First-principles data

intermetallic HfTiCu (P4/mmm)
functional: r2SCAN
position of the reflectivity dip: 740 nm
reflectance R(λ_dip): 55 %